Computed values

C vacancy near the SiO2/4H-SiC(1-100) interface, 2.1 Å into the 4H-SiC from interface 2, at a site bonded to 4 Si; HISS (remark: one site in one model; the same calculation in HSE06 missed its lab check); 0/-1 trap level above the valence band edge of 4H-SiC: 2.99 eV; -1/-2 trap level above the valence band edge of 4H-SiC: 3.29 eV